First-principles data

rigid-ion Morse (force field) predicts that TiSiO4 (titanium orthosilicate) (Cmmm) (biaxially strained by -0.75% in the (001) plane) has a strain energy of 1.504 meV per atom and a mean in-plane stress (negative in compression) of -3.485 GPa.
DFT-PBEsol gives In2PSb (R3m) an average volume per atom of 29.6 Å³ per atom.
MS2 predicts that Nb6BiSb (Pm-3) (remark: doubtful: it includes the strain energy of another functional's geometry) has a formation energy of -0.24 eV per atom.
PET-OMat-S (machine-learned potential) predicts that NbRuCo2 (P4/mmm) has an elastic modulus C44 of 150.8 GPa, a Poisson's ratio from the Hill-averaged bulk and shear moduli of 0.282, a longitudinal wave velocity of the polycrystalline aggregate of 6.161 km s⁻¹, a transverse elastic wave velocity in the polycrystal of 3.396 km s⁻¹ and a Debye temperature from elastic constants of 478.6 K.